DFT results

Q: What does r2SCAN give for Cd6S2Te3Se [P1, no. 1] (at the lattice parameters of Hg6S2Te3Se)?
A: The calculated energy band gap is 0.99 eV.

Task: estimate the DSH result for NbVO5 [Pmn21] (+2.4% biaxial strain in the (001) plane).
Answer: calculated energy band gap 4.50 eV

Q: What does LDA give for Ge2TiF8 [C2/m, no. 12] (remark: doubtful: it relaxed to a cell whose proportions differ from the given one's by over 8%)?
A: The lowest Γ-point phonon frequency excluding acoustic modes (imaginary reported as negative) is 55.51 cm⁻¹.

Task: estimate the PET-OMAD-S (machine-learned potential) result for LaAgPt2Zn2 [Cccm, no. 66] (remark: without LO-TO splitting).
Answer: highest phonon wavenumber at q = 0 (without LO–TO splitting) 262 cm⁻¹

Q: What does PBEsol give for NbRuO4 [Cmmm, no. 65]?
A: The density of states within about 0.2 eV of the Fermi energy is 0.698 states/eV per atom, the modulus of rigidity (Hill average) is 79.01 GPa, the aggregate Young's modulus Y (VRH) is 215.0 GPa, the Poisson's ratio from the Hill-averaged bulk and shear moduli is 0.361, the longitudinal wave velocity of the polycrystalline aggregate is 7.489 km s⁻¹ and the isotropic aggregate VS is 3.494 km s⁻¹.

Q: What does r2SCAN give for EuPd2Pt2Ag [Imm2]?
A: The density of states within about 0.2 eV of the Fermi energy is 1.235 states/eV per atom, the spin polarisation in the vicinity of the Fermi level is 49.83 %, the modulus of rigidity (Hill average) is 54.60 GPa, the aggregate Young's modulus Y (VRH) is 145.1 GPa, the maximum atom-resolved spin moment is 6.681 Bohr magnetons and the Poisson's ratio from the Hill-averaged bulk and shear moduli is 0.329.

Q: What does LAK give for WMo3 [Immm]?
A: The density of states within about 0.2 eV of the Fermi energy is 0.488 states/eV per atom and the Fermi velocity averaged over the Fermi surface is 7.214 10⁵ m/s.

Task: estimate the SevenNet-l3i5 (machine-learned potential) result for NiNbVO6 [P1, no. 1] (remark: doubtful).
Answer: K0 92 GPa

Task: estimate the LDA result for Nb2Ge [P-62m].
Answer: density of states within about 0.2 eV of the Fermi energy 0.963 states/eV per atom

Task: estimate the HSE06 result for Al3NP2 [P3m1].
Answer: V/N 16.8 A^3/atom

Q: What does LDA give for LiAgTe [F-43m, no. 216]?
A: The calculated energy band gap is 0.32 eV.

Q: What does r2SCAN+rVV10 give for ZrMn2O6 [P-31m, no. 162] (at 7.5 GPa) (remark: not the ground state)?
A: The V/N is 10.0 A^3/atom.

Task: estimate the r2SCAN+D4 result for LiSb3O4Cl2 [Amm2].
Answer: relative permittivity εr (electronic contribution, averaged over directions) 5.144 and directionally averaged long-wavelength refractive index 2.268

Q: What does PBEsol give for 2H-AgAlO2 (strained +3.38% in shear between [11-20] and [0001])?
A: The calculated smallest valence-to-conduction band gap at the same k-point is 2.596 eV.

Q: What does r2SCAN+D4+SOC give for HgMg3SeTe3 [Amm2, no. 38]?
A: The V/N is 31.7 A^3/atom.

Task: estimate the optB88-vdW result for B2 FeSi.
Answer: Fermi velocity averaged over the Fermi surface 1.664 10⁵ m/s

Task: estimate the HSE03 result for Sc4PSe3 [Pm-3m, no. 221] (+1% biaxial strain parallel to (111)).
Answer: V/N 19.9 A^3/atom

Q: What does HSE06 give for NbP2 [C2/m, no. 12] (+3.6% axial strain in the [010] direction)?
A: The calculated energy band gap is 0.00 eV.

Task: estimate the r2SCAN result for In2SnTe5 [P1, no. 1] (remark: doubtful).
Answer: reciprocal of the direction-averaged inverse hole effective mass 0.456 m₀

Q: What does r2SCAN give for SrCu2O2 [I41/amd] (-0.8% uniaxial strain along [110])?
A: The mean lateral strain ε_lat is 0.243 %.

Task: estimate the r2SCAN result for TiHfCN [P4mm].
Answer: density of states within about 0.2 eV of the Fermi energy 0.243 states/eV per atom

Task: estimate the r2SCAN+D3(BJ) result for CsKLi2Te2 [P4mm, no. 99].
Answer: V/N 32.5 A^3/atom

Task: estimate the HSE06 result for In2Ga2AsP3 [R3m, no. 160] (at 1 GPa).
Answer: V/N 23.6 A^3/atom

Task: estimate the r2SCAN result for Ga4AlBN6 [R3, no. 146] (at 4 GPa).
Answer: V/N 10.0 A^3/atom

Q: What does rVV10 give for MoWO4Cl4 [Pm, no. 6] (remark: doubtful)?
A: The CBM effective mass is 1.17 m₀.

Q: What does HISS+SOC give for RbAu2PTe4 [I222, no. 23] (remark: without LO-TO splitting)?
A: The highest phonon wavenumber at q = 0 (without LO–TO splitting) is 385 cm⁻¹.

Q: What does HISS give for Cu2ZnSnSeSTe2 [Cm, no. 8] (remark: doubtful)?
A: The calculated energy band gap is 0.82 eV.

Q: What does PBEsol give for GaAl2N3 [Imm2]?
A: The ΔHf is -1.16 eV atom⁻¹.

Q: What does r2SCAN give for Rb2PbSb2 [Ibam, no. 72]?
A: The lowest Γ-point phonon frequency excluding acoustic modes (imaginary reported as negative) is 33.68 cm⁻¹.

Task: estimate the r2SCAN result for Nb4Rh4Sn3Sb [P-43m, no. 215].
Answer: lattice constant a 6.168 Å, density 8.923 g/cc, ⟨dNN⟩ 2.663 Å, shortest Sn–neighbor distance in the first coordination shell 2.680 Å and distance from Sn to its farthest first-shell neighbor 2.680 Å

Q: What does PBEsol give for YCuOSe [P4/nmm, no. 129] (at 5 GPa)?
A: The V/N is 15.1 A^3/atom.

Task: estimate the HSE12 result for YTiNbIr2 [I-4m2, no. 119].
Answer: calculated energy band gap 0.00 eV